1. P63/mmc Sr(10-11) on I4/mmm Ba2ZnN2(001): r2SCAN+rVV10 minimum interfacial distance 2.40 Å, interface dipole 1.62 eV
2. hexagonal Zr (10-10) on a rhombohedral CaCN2 (01-12) substrate: r2SCAN+rVV10 minimum interfacial distance 2.22 Å, interface dipole 1.69 eV
3. C2/m NbAs2(001) on Pmn21 Ag3PS4(010): r2SCAN+rVV10 minimum interfacial distance 2.33 Å, interface dipole -0.802 eV
4. Pm-3n Nb3Ge(111) on Pmn21 Cu2CdSiS4(010): r2SCAN+rVV10 minimum interfacial distance 2.43 Å, interface dipole -0.972 eV